With ωB97M-V//ωB97X-D3(BJ), we obtain for the gas-phase dissociation Hf(SiH3)Cl3⁺ → Hf(SiH3)Cl2⁺ + Cl (remark: not checked against measurements) a dissociation energy at 0 K of 3.70 eV. Calculations on the gas-phase reaction Si2H3⁻ → SiHSiH + H⁻ (parent molecule: disilenyl radical) with ωB97M-V//ωB97X-D3(BJ) (remark: not checked against measurements) yield a dissociation energy at 0 K of 3.35 eV. With ωB97M-V//ωB97X-D3(BJ), we obtain for the gas-phase dissociation AsEt2⁻ → AsEt + C2H5⁻ (remark: not checked against measurements) a dissociation energy at 0 K of 3.48 eV. Calculations on the gas-phase dissociation Ru(EtCp)Et(CO)⁻ (rearranged) → Ru(EtCp)(CO) + C2H5⁻ with ωB97M-V//ωB97X-D3(BJ) (remark: not checked against measurements) yield a dissociation energy at 0 K of 3.86 eV.